DFT results

Q: What does r2SCAN+rVV10 give for Rb2U2HfTe6 [C2/m]?
A: The magnetic moment per atom is 0.55 μB per atom.

Q: What does DFT (r2SCAN) give for FrOsF6 [R-3, #148]?
A: The magnetic moment per atom is 0.00 μB per atom.

Task: estimate the r2SCAN+U result for ZnCo3F8 [C222, #21].
Answer: magnetic moment per atom 0.25 μB per atom

Q: What does DFT (r2SCAN) give for Mn2ZnC [R3m, #160]?
A: The magnetic moment per atom is 0.00 μB per atom.

Task: estimate the r2SCAN+rVV10 result for Cs2Ce2HfS6 [C2/m, #12].
Answer: magnetic moment per atom 0.18 μB per atom

Q: What does r2SCAN+rVV10 give for Cs2NbCl6 [I4/mmm, #139]?
A: The magnetic moment per atom is 0.00 μB per atom.

Task: estimate the r2SCAN+rVV10 result for Y2As [Pnma, #62].
Answer: magnetic moment per atom 0.00 μB per atom

Q: What does DFT (r2SCAN) give for HfVCo4 [F-43m]?
A: The magnetic moment per atom is 1.19 μB per atom.